{"compound": "CuCrO2", "space_group": "Cmcm", "system": "at 1.5 GPa", "method": "PBEsol+DMFT", "maximum dynamically screened moment of a d shell in the paramagnetic state [μ_B]": 2.885, "max. d-shell μ_inst [μ_B]": 3.036}
{"compound": "MgCd4S5", "space_group": "I-4", "method": "DFT (PBEsol)", "hole effective mass mh* harmonically averaged over directions [m_e]": 0.369, "arithmetic mean of the Voigt and Reuss shear moduli [GPa]": 17.62, "Young's modulus E in the Hill approximation [GPa]": 48.18, "second-order elastic constant C11 [GPa]": 79.34, "second-order elastic constant C12 [GPa]": 48.06}
{"compound": "Pt3Cd", "space_group": "P4/mmm", "method": "BEEF-vdW", "B0 [GPa]": 167}
{"compound": "SiSn", "space_group": "P6_3mc", "system": "-1.5% (0001) biaxial strain", "method": "DSH", "calculated E_gap [eV]": 0.89}
{"compound": "Au2SnSb", "space_group": "R-3m", "system": "-0.75% (11-20) biaxial strain", "method": "r2SCAN+rVV10", "volume per atom [Å³ per atom]": 22.5}
{"compound": "KCuCl2", "space_group": "I-42d", "system": "+1.5% (001) biaxial strain", "method": "HSE06+BSE", "electron–hole binding energy of the lowest direct excitonic state [eV]": 0.703, "lowest bright exciton energy [eV]": 2.279}
{"compound": "Hf2TiTaN", "space_group": "P4/mmm", "method": "HSE06 hybrid DFT", "remark": "without LO-TO splitting", "top zone-centre optical mode [cm^-1]": 557}
{"compound": "Ag2CuPbTe4", "space_group": "I-42m", "method": "SevenNet-l3i5 (machine-learned potential)", "formation energy from the elements [eV/atom]": -0.06}